crystal & symmetry & system & theory & result \\
\hline
Al7N3Sb2As2 & P1 & - & HSE06 & calculated energy band gap 1.2 eV \\
Ge$_2$Se$_5$ & No. 12 & - & GW (G0W0@HSE06) & calculated energy band gap 1.7 eV \\
monoclinic HfO$_2$ & No. 14 & - & PBEsol & minimum first-shell coordination distance d$_{min}$ of Hf 2.033 Å; first-shell Hf bond distance (max.) 2.218 Å \\
C$_6$H$_{10}$S$_2$ & No. 14 & +0.75% biaxial strain in the (001) plane & HSE06+D3 & atomic volume 11 Å^3/atom \\